{"compound": "Ti6C3N2", "space_group": "C2/m, No. 12", "method": "PET-OMat-S (machine-learned potential)", "bulk modulus [GPa]": 209}
{"compound": "GaAl2B2P5", "space_group": "Imm2, No. 44", "method": "PET-MAD-S 1.6 (machine-learned potential)", "bulk modulus [GPa]": 104}
{"compound": "Cd4Te2SSe", "space_group": "Cm", "method": "PET-OMat-S (machine-learned potential)", "bulk modulus [GPa]": 40}
{"compound": "Sc3RuGa2Zn3", "space_group": "P-62m, No. 189", "method": "PET-MAD-S 1.6 (machine-learned potential)", "bulk modulus [GPa]": 84}
{"compound": "FePt4", "space_group": "I4/m, No. 87", "method": "MEAM (force field)", "bulk modulus [GPa]": 269}
{"compound": "Rb2Hg3Sn2S8", "space_group": "P-1", "method": "PBEsol", "bulk modulus [GPa]": 17}
{"compound": "MnNi4Si5Ge", "space_group": "Cm, No. 8", "method": "MACE-MPA-0 (machine-learned potential)", "bulk modulus [GPa]": 132}
{"compound": "LaCuGa", "space_group": "P-62m, No. 189", "method": "PET-OMAD-S (machine-learned potential)", "bulk modulus [GPa]": 75}